DFT results

- tetragonal AgPdHf₂ (space group P4/mmm): r2SCAN meta-GGA min. optical phonon freq. at Γ (imag. as negative) 66.55 cm-1
- HfZrO4 (space group I-4m2), -1.5% biaxial strain in the (001) plane: r2SCAN meta-GGA min. optical phonon freq. at Γ (imag. as negative) 121.8 cm-1, mean phonon thermal conductivity κph at a temperature of 300 K 10.32 W/m-K, basal-plane (⊥ c) lattice thermal conductivity at T = 300 K 12.87 W/m-K, c-axis component of the lattice thermal conductivity tensor at 300 K 5.212 W/m-K, isotropic average of the lattice thermal conductivity tensor at 300 K in the absence of isotopic disorder 10.37 W/m-K